Calculated properties

We ran GGA-PBEsol on a thin (10-11)-oriented layer of AlP3 (about 10 Å thick) and found that its ionization energy is 4.63 eV.

We ran optB88-vdW on Nb3SBr7 (No. 156) and found that its calculated energy gap is 0.76 eV.